Computed values

DFT (PBEsol) predicts that AlAs3Ga2InP [Pm] has a highest zone-center phonon frequency of the computed cell of 402.7 cm-1 and a ΔE_mix vs. Pm InGa3PAs3 and Pm InAl3PAs3 of -3.087 meV atom⁻¹.
DFT (PBEsol) gives TiO2 [P42/nmc] a highest zone-center phonon frequency of the computed cell of 751.2 cm-1.
PET-OMat-S (machine-learned potential) gives Al2N4ScY [Cmmm] a highest zone-center phonon frequency of the computed cell of 723.4 cm-1.
DFT (PBEsol) gives AgK2P [Cmcm] a highest zone-center phonon frequency of the computed cell of 301.8 cm-1.
DFT (PBEsol) predicts that Al3BNP3 [Amm2] has a highest zone-center phonon frequency of the computed cell of 723.5 cm-1.
DFT (PBEsol) gives GeN4O2Si2Ti [P1] a highest zone-center phonon frequency of the computed cell of 1024 cm-1.
DFT (PBEsol) predicts that ClF3H2In2 [Fmmm] has a highest zone-center phonon frequency of the computed cell of 1691 cm-1.
PET-OMAD-S (machine-learned potential) predicts that Cd3HgTe4 [P-43m] has a highest zone-center phonon frequency of the computed cell of 147.4 cm-1 and a ΔE_mix vs. F-43m HgTe and F-43m CdTe of 2.424 meV atom⁻¹.